VMo3B4 [Amm2] was studied in r²SCAN, where its crystal density equals 7.94 g/cm3, its decomposition energy ΔEd (compound minus competing phases) equals 8 meV per atom, its cohesion energy equals 6.41 eV per atom and its density of states at the Fermi energy equals 0.42 per eV per atom.

Within r²SCAN, Tb2NiRh2 [Cmce] is found to have a crystal density of 10.27 g/cm3, a decomposition energy ΔEd (compound minus competing phases) of 47 meV per atom and a density of states at the Fermi energy of 0.50 per eV per atom.

Sc2AsTe [R-3m] was studied in r2SCAN+rVV10, where its crystal density equals 5.36 g/cm3, its decomposition energy ΔEd (compound minus competing phases) equals 38 meV per atom, its cohesion energy equals 5.03 eV per atom and its density of states at the Fermi energy equals 0.46 per eV per atom.

Within r²SCAN, monoclinic CdNaKP2O7 [#14] is found to have a crystal density of 3.25 g/cm3, a decomposition energy ΔEd (compound minus competing phases) of 23 meV per atom and a cohesion energy of 4.76 eV per atom.

Within r2SCAN+U, triclinic V6Cu7O19 [#2] is found to have a crystal density of 5.11 g/cm3 and a decomposition energy ΔEd (compound minus competing phases) of 0 meV per atom.

Within r²SCAN, tetragonal MoNb4C4 [#87] is found to have a crystal density of 7.89 g/cm3, a decomposition energy ΔEd (compound minus competing phases) of 13 meV per atom, a cohesion energy of 7.45 eV per atom and a density of states at the Fermi energy of 0.29 per eV per atom.

Within r2SCAN+U, triclinic Li2CoTi4O20P4 [#1] is found to have a crystal density of 3.42 g/cm3 and a decomposition energy ΔEd (compound minus competing phases) of 6 meV per atom.

Within r2SCAN+rVV10, WPd4 [R-3m] is found to have a crystal density of 13.62 g/cm3, a decomposition energy ΔEd (compound minus competing phases) of 104 meV per atom, a cohesion energy of 5.23 eV per atom and a density of states at the Fermi energy of 1.06 per eV per atom.

monoclinic Ti4CoSe8 [#12] was studied in r²SCAN, where its crystal density equals 5.51 g/cm3, its decomposition energy ΔEd (compound minus competing phases) equals -2 meV per atom, its cohesion energy equals 4.56 eV per atom and its density of states at the Fermi energy equals 0.35 per eV per atom.

Within r²SCAN, hexagonal Os3MnY2 [#194] is found to have a crystal density of 12.44 g/cm3, a decomposition energy ΔEd (compound minus competing phases) of -18 meV per atom, a cohesion energy of 6.30 eV per atom and a density of states at the Fermi energy of 0.79 per eV per atom.

tetragonal Mo2N [#141] (nonmagnetic calculation) was studied in r²SCAN, where its crystal density equals 9.53 g/cm3, its cohesion energy equals 5.67 eV per atom and its density of states at the Fermi energy equals 0.675 per eV per atom. Experimentally, Mo2N (β, tetragonal, I41/amd) has a density of 9.3 g/cm³.

Within r²SCAN, PdGe2Si21O48 [C2] is found to have a crystal density of 2.88 g/cm3, a decomposition energy ΔEd (compound minus competing phases) of 64 meV per atom and a cohesion energy of 6.17 eV per atom.

rhombohedral InYSe2 [#166] was studied in r2SCAN+rVV10, where its crystal density equals 5.34 g/cm3, its decomposition energy ΔEd (compound minus competing phases) equals 32 meV per atom and its cohesion energy equals 4.59 eV per atom.

Within r²SCAN, Cs3Au [C2/m] is found to have a crystal density of 3.07 g/cm3, a decomposition energy ΔEd (compound minus competing phases) of 11 meV per atom, a cohesion energy of 1.55 eV per atom and a density of states at the Fermi energy of 1.01 per eV per atom.

triclinic Sn3Au8 [#2] was studied in r²SCAN, where its crystal density equals 14.07 g/cm3, its cohesion energy equals 3.38 eV per atom and its density of states at the Fermi energy equals 0.28 per eV per atom.

tetragonal Ga5CoZr [#123] was studied in r2SCAN+rVV10, where its crystal density equals 7.55 g/cm3, its decomposition energy ΔEd (compound minus competing phases) equals -21 meV per atom, its cohesion energy equals 4.16 eV per atom and its density of states at the Fermi energy equals 0.31 per eV per atom.

triclinic Mo3IrSc17O36 [#1] was studied in r²SCAN, where its crystal density equals 4.70 g/cm3 and its cohesion energy equals 6.74 eV per atom.

Within r²SCAN, trigonal Al4Pr3Si6 [#164] is found to have a crystal density of 4.21 g/cm3, a decomposition energy ΔEd (compound minus competing phases) of 19 meV per atom and a density of states at the Fermi energy of 0.29 per eV per atom.

monoclinic ZrTe3 [#11] was studied in rev-vdW-DF2, where its crystal density equals 6.77 g/cm3, its decomposition energy ΔEd (compound minus competing phases) equals -29 meV per atom and its density of states at the Fermi energy equals 0.32 per eV per atom. Measurements on it find a density of 6970 kg/m³.

orthorhombic TcP3 [#62] was studied in r2SCAN+rVV10, where its crystal density equals 5.18 g/cm3, its decomposition energy ΔEd (compound minus competing phases) equals -5 meV per atom and its cohesion energy equals 4.86 eV per atom.

Within r²SCAN, Ti2IrAl3 [P63/mmc] (no spin) is found to have a crystal density of 6.65 g/cm3, a cohesion energy of 5.23 eV per atom and a density of states at the Fermi energy of 1.276 per eV per atom.

Within r²SCAN, monoclinic BaS4O13 [#15] is found to have a crystal density of 2.99 g/cm3, a decomposition energy ΔEd (compound minus competing phases) of -40 meV per atom and a cohesion energy of 4.43 eV per atom.

hexagonal Bi3CuLa5 [#193] was studied in r²SCAN, where its crystal density equals 8.07 g/cm3, its cohesion energy equals 4.27 eV per atom and its density of states at the Fermi energy equals 0.77 per eV per atom.

tetragonal Be3Co4V [#123] was studied in r²SCAN, where its crystal density equals 7.04 g/cm3, its decomposition energy ΔEd (compound minus competing phases) equals -20 meV per atom, its cohesion energy equals 4.63 eV per atom and its density of states at the Fermi energy equals 0.27 per eV per atom.